Simulation summary

Q: What does DFT (r2SCAN) give for Pt3S3TeSe2 (space group Cm) (biaxially strained by +1.6% in the (001) plane)?
A: The near-Fermi-level density of states (DOS, window half-width ≈ 0.2 eV) is 0.113 states/eV per atom.

Task: estimate the DFT (r2SCAN) result for YMnIn (space group C2/m).
Answer: near-Fermi-level density of states (DOS, window half-width ≈ 0.2 eV) 0.601 states/eV per atom, G_Hill 36.04 GPa, Hill Young's modulus EH 94.32 GPa, polycrystalline Poisson's ratio ν (Hill average) 0.309, longitudinal wave speed cL in a polycrystal 4.392 km/s and polycrystalline transverse sound velocity 2.311 km/s

Q: What does DFT-PBEsol give for Ir2Mo2Si3Ge (space group P4mm)?
A: The near-Fermi-level density of states (DOS, window half-width ≈ 0.2 eV) is 0.665 states/eV per atom.

Q: What does DFT (r2SCAN) give for Cd3Sn2Se2Te3 (space group C2/m) (biaxially strained by +0.75% in the (001) plane)?
A: The near-Fermi-level density of states (DOS, window half-width ≈ 0.2 eV) is 0.072 states/eV per atom, the E(ε) − E(0) is 0.737 meV atom⁻¹ and the average in-plane stress (tensile positive) is 0.561 GPa.

Task: estimate the rMS-RPBEl result for Nb6Cr2Sn (space group Imm2) (+3% biaxial strain in the (001) plane).
Answer: near-Fermi-level density of states (DOS, window half-width ≈ 0.2 eV) 1.065 states/eV per atom, E(ε) − E(0) 22.46 meV atom⁻¹ and average in-plane stress (tensile positive) 7.295 GPa

Q: What does DFT (r2SCAN) give for Ni3CuAl4 (space group P2/m)?
A: The near-Fermi-level density of states (DOS, window half-width ≈ 0.2 eV) is 0.312 states/eV per atom.

Task: estimate the DFT-PBEsol result for Nb5Ag (space group Cmmm) (+0.8% uniaxial deformation along [001]).
Answer: near-Fermi-level density of states (DOS, window half-width ≈ 0.2 eV) 0.932 states/eV per atom, E(ε) − E(0) 0.550 meV atom⁻¹ and tension-positive uniaxial stress 1.179 GPa

Task: estimate the DFT-PBEsol result for SbAl4N2As3 (space group I-4m2) (remark: doubtful).
Answer: near-Fermi-level density of states (DOS, window half-width ≈ 0.2 eV) 0.330 states/eV per atom